Formula  Symmetry  System  Functional  Result
Ca$_2$AlSi  Amm2, no. 38  -  PBEsol  formation enthalpy -0.4 eV/atom
V$_2$W$_3$C$_2$N$_3$  P3m1, no. 156  B-for-N substitution ($\mathrm{B_{N}}$) (next to 6 W), 1 in 12  HSE12s  DOS within ~0.4 eV of E$_F$ 0.107 states/eV per atom